Computed values

| compound | system | method | remark | initial-state contribution to the O 1s binding energy shift from the average over O atoms in the defect-free film [eV] | O 1s binding energy shift without final-state effects, relative to the same atom in the absence of the defect [eV] |
|---|---|---|---|---|---|
| amorphous InGaZnO4 | O atom (bonded to 2 In, 1 Ga and 1 Zn; 3.19 Å from the defect) at an O vacancy holding one H (charge -1; as H on metal; the missing O was bonded to 3 In and 1 Zn; nearest metals Zn at 1.5 Å, Zn at 1.7 Å, Zn at 1.8 Å, Zn at 2.4 Å and Zn at 3.2 Å) | DFT-r2SCAN | not checked against measurements; a learned potential made the glass; metals trap two of the electrons, and in HSE06 such forms are almost never as stable as charge +1; includes a lasting rearrangement of the glass; without the cell's charged background, about 0.2 eV higher per unit of positive charge; with the core hole its sign may differ | 0.18 | -0.06 |